Calculated properties

Formula & Space group & Case & Theory & Remark & Result \\
\hline
Cu3In & Pmmn & - & r2SCAN+SOC & doubtful: it includes the strain energy of another functional's geometry & heat of formation -0.01 eV/atom \\
SrAuBi & P4/nmm & - & r2SCAN+SOC & doubtful: it includes the strain energy of another functional's geometry & ΔE relative to P$\bar{6}$m2 79.81 meV/atom \\
Mo4Au3O12 & Im-3 & +1% biaxial strain in the (001) plane & GGA-PBEsol & - & D(E) averaged from about 0.4 eV below to about 0.4 eV above E$_F$ 0.316 states/eV per atom; strain energy E$_s$ 3.111 meV/atom; ⟨σ$_∥$⟩ (tension positive) 4.522 GPa \\
cubic CuIr$_7$ & Fm$\bar{3}$m & - & SevenNet-0 (machine-learned potential) & - & VRH shear modulus G 61.63 GPa; Hill-averaged Young's modulus 173.0 GPa; Γ-point frequency of the computational cell's topmost phonon branch 158.7 cm^-1; Hill-averaged Poisson ratio 0.403; v$_L$ (polycrystal) 4.323 km s⁻¹; speed of sound (shear waves, polycrystal) 1.742 km s⁻¹ \\
monoclinic ordered Ba$_{0.5}$Sr$_{0.5}$PbS$_2$ & P2/m & fixed BaSrPb$_2$Se$_4$ cell & GGA-PBEsol & - & bulk elastic modulus 33 GPa \\
cubic WP (tungsten phosphide) & Fm$\bar{3}$m & - & HSEsol & doubtful: it includes the strain energy of another functional's geometry & ΔE relative to Pnma 954.0 meV/atom \\
GaAl6BN8 & P3m1 & - & PET-OMat-S (machine-learned potential) & - & second-order elastic constant C$_{44}$ 104.7 GPa; Hill-averaged Poisson ratio 0.320; Vickers hardness H$_V$ from an empirical formula 12.12 GPa; v$_L$ (polycrystal) 9.182 km s⁻¹; speed of sound (shear waves, polycrystal) 4.725 km s⁻¹; θ$_D$^el 725.6 K \\
K7Ag5Sb4O16 & P2 & - & HSE & doubtful: it includes the strain energy of another functional's geometry & heat of formation -1.20 eV/atom \\
rhombohedral CdI$_6$K$_2$Sn & R3 & -2% (0001) biaxial strain & HSE & - & strain perpendicular to the (0001) plane 2.733 % \\
orthorhombic AgMnS$_4$Ti & Imma & +1.5% (001) biaxial strain & HSE & - & largest local spin magnetic moment μ$_{spin}$ 4.010 μB \\
PdIn & P6/mmm & - & HSE & - & D(E) averaged from about 0.2 eV below to about 0.2 eV above E$_F$ 0.369 states/eV per atom; energy relative to the CsCl-type phase 49.50 meV/atom \\
rhombohedral AgInSe$_2$ (silver indium diselenide) & R$\bar{3}$m & +2% strain along the [11$\bar{2}$0] axis, no transverse cell relaxation & PET-OMAD-S (machine-learned potential) & - & strain energy E$_s$ 2.726 meV/atom; uniaxial stress (tension positive) 1.964 GPa \\